Calculated properties

compound  space group  case  method  remark  Pt impurity formation energy in the Ru-rich limit, referenced to bulk Pt [eV]  Pt impurity formation energy in the Al-rich limit, referenced to bulk Pt [eV]
RuAl  Pm-3m  Pt on Al's site, rich limits set by the pure elements or spontaneous vacancies, ignoring other compounds  r2SCAN meta-GGA  not checked against measurements  0.49  1.91